Calculated properties

LiNb2O5 (P1)
functional: r2SCAN meta-GGA
bulk modulus: 128 GPa